DFT results

Compound, Space group, Theory, Remark, Result
FrNaS, No. 129, r²SCAN+rVV10, -, electron eff. mass (ab plane) 0.25 m₀; electron effective mass along the c axis 0.26 m₀
IrPTi, No. 62, r2SCAN, -, mean Bader atomic volume of titanium 9.5 Å³; mean Bader atomic volume of iridium 17.7 Å³; mean Bader atomic volume of phosphorus 14.4 Å³
Ba₂GePt, No. 160, r²SCAN+rVV10, "metallic, and in good metals electrons carry most of the heat", B/G 2.92; P-wave velocity V_P 2.18 km/s; v_t 1.06 km/s; mean sound speed 1.19 km/s; Debye temperature 105 K; κ_min 0.21 W/m-K
ordered Y₂CSe₀.₅S₀.₅, No. 187, r2SCAN, -, minimum Y–C interatomic distance 2.54 Å; minimum Y–S interatomic distance 2.86 Å; minimum Y–Se interatomic distance 2.94 Å
NPtTi₂, No. 166, r2SCAN, -, 3d-projected electron count per Ti site in the occupied bands 2.7; centroid of the occupied Ti 3d PDOS (E_F = 0) -2.84 eV; 5d-projected electron count per Pt site in the occupied bands 8.9; centroid of the occupied Pt 5d PDOS (E_F = 0) -3.81 eV; 2p-projected electron count per N site in the occupied bands 4.1; centroid of the occupied N 2p PDOS (E_F = 0) -5.71 eV
K4CrPu3S8, R-3m, r²SCAN+rVV10, -, m_e* 1.60 m₀
Br₆K₂MnSr, No. 14, r²SCAN+U+rVV10, -, modulus of the strontium nuclear quadrupole coupling e²Qq/h 5.56 MHz; highest Sr NQR frequency 0.918 MHz; V_zz at the Mn nucleus 0.62 ×10²¹ V/m²; asymmetry parameter of the electric field gradient at Mn 0.29; modulus of the manganese nuclear quadrupole coupling e²Qq/h 4.95 MHz; highest Mn NQR frequency 1.46 MHz
Ga₃PtRh₂, No. 164, r2SCAN, -, plasma energy ħω_p 5.05 eV; square root of the mean-square Fermi velocity 4.12 ×10⁵ m/s; product of resistivity and mean free path 11.2 ×10⁻¹⁶ Ω m²; lowest Drude plasma frequency 4.82 eV; plasma frequency along the direction where it is highest 5.16 eV; ρλ product along the best axis 10.8 ×10⁻¹⁶ Ω m²